[r2SCAN+rVV10] Er2NiRhAs2 (11-28) (P-6m2, No. 187), spin-paired calculation: surface energy γ = 1.54 J/m²
[r2SCAN meta-GGA] ScAuGe (10-13) (P6_3mc, No. 186): surface energy γ = 1.30 J/m²
[r2SCAN meta-GGA] Zn2(NH2)F3 (102) (Pmmn, No. 59): surface energy γ = 0.29 J/m²
[r2SCAN meta-GGA] Zr3Ti2Si3 (Pnma), (101) surface: surface energy γ = 2.02 J/m²
[r2SCAN+rVV10] Cs2NiTe2 (110) (Cmmm, No. 65), spin-paired calculation: surface energy γ = 0.30 J/m²
[r2SCAN meta-GGA] ZrMnGe (Pnma), (001) surface: surface energy γ = 2.02 J/m²
[r2SCAN meta-GGA] Ba2Pd3Ag8Cd6 (R-3m), (01-12) surface: surface energy γ = 0.81 J/m²
[r2SCAN meta-GGA] ZrVB4 (211) (Pbam, No. 55): surface energy γ = 2.54 J/m²
[r2SCAN+rVV10] CdAl2SiP4 (110) (I-4, No. 82) (remark: may be polar): surface energy γ = 1.09 J/m²
[r2SCAN meta-GGA] TiPt2Cd (I4/mmm), (112) surface: surface energy γ = 1.37 J/m²
[r2SCAN meta-GGA] SrGa2SeS3 (Fddd), (100) surface: surface energy γ = 0.52 J/m²
[r2SCAN meta-GGA] Zr2Ni2Sn (P4/mbm), (201) surface, no spin: surface energy γ = 1.65 J/m²
[r2SCAN+U] Be2NiMnAl2O8 (111) (P2_1/c, No. 14) (remark: may be polar): surface energy γ = 1.76 J/m²
[r2SCAN meta-GGA] AcCoSi3 (111) (I4mm, No. 107), spin-paired calculation: surface energy γ = 1.21 J/m²
[DFT (PBEsol)] Ti2WNi (311) (Fm-3m, No. 225), spin-paired calculation: surface energy γ = 2.76 J/m²
[r2SCAN meta-GGA] PbLa7GaAl7O24 (P1), (-111) surface (remark: may be polar): surface energy γ = 1.57 J/m²
[r2SCAN+rVV10] SrPb2S3 (131) (C2/m, No. 12): surface energy γ = 0.41 J/m²
[r2SCAN+rVV10] SrMg2Se3 (10-13) (P-3m1, No. 164): surface energy γ = 0.58 J/m²
[r2SCAN meta-GGA] CaInN (10-10) (P6_3mc, No. 186): surface energy γ = 0.74 J/m²
[r2SCAN meta-GGA] Sc6C4O (C2/m), (10-1) surface: surface energy γ = 1.38 J/m²
[r2SCAN meta-GGA] Ta7N9 (10-12) (P321, No. 150): surface energy γ = 1.91 J/m²
[r2SCAN meta-GGA] Ru2Al2Si (I4/mmm), (105) surface: surface energy γ = 1.80 J/m²
[r2SCAN+rVV10] AgAlS2 (P-4m2), (112) surface: surface energy γ = 0.65 J/m²
[r2SCAN meta-GGA] TaNiP (210) (Pnma, No. 62), spin-paired calculation: surface energy γ = 1.72 J/m²
[r2SCAN+rVV10] GaS2 (010) (P-1, No. 2): surface energy γ = 0.15 J/m²
[r2SCAN+rVV10] KBi2OS2Cl (111) (P4/nmm, No. 129): surface energy γ = 0.30 J/m²
[r2SCAN meta-GGA] Zr5O6S4 (105) (I4/mmm, No. 139): surface energy γ = 1.20 J/m²
[r2SCAN meta-GGA] alpha-Ti (10-13) (P6_3/mmc, No. 194): surface energy γ = 2.20 J/m² [measured: Ti (P63/mmc): mean surface energy = 1.7 J/m²]
[r2SCAN meta-GGA] BaPbHf2O6 (11-23) (R3, No. 146): surface energy γ = 1.32 J/m²
[r2SCAN meta-GGA] V3Ag (001) (P4/nmm, No. 129): surface energy γ = 1.05 J/m²
[r2SCAN meta-GGA] LaNiC2 (111) (Amm2, No. 38), spin-paired calculation: surface energy γ = 1.16 J/m²
[r2SCAN+rVV10] Ba2Gd2O5 (P4mm), (101) surface (remark: may be polar): surface energy γ = 0.91 J/m²